DFT results

When rhombohedral Nb₂Mo₃ (R3̄m) (pressurized to 6 GPa) is calculated with r²SCAN, the ΔV/V_0 is -2.461 %. We ran HSE on rhombohedral SrIrGe₂ (R3̄m) and found that its formation enthalpy is -0.56 eV per atom.